Calculations on SrCd3O4 (space group Pm-3m) with DFT-PBE yield a VRH shear modulus G of 50.98 GPa, a modulus of elasticity (Hill average) of 132.4 GPa, an elastic tensor component C11 of 178.6 GPa, an elastic tensor component C12 of 75.51 GPa, an elastic tensor component C44 of 50.60 GPa and a Poisson's ratio νH in the Hill approximation of 0.299.
Calculations on La2RuAlO6 (space group P4/mmm) with MACE-MPA-0 (machine-learned potential) yield a VRH shear modulus G of 69.51 GPa, a modulus of elasticity (Hill average) of 186.6 GPa, an elastic tensor component C11 of 284.0 GPa, an elastic tensor component C12 of 168.0 GPa, an elastic tensor component C13 of 138.1 GPa and an elastic tensor component C33 of 314.9 GPa.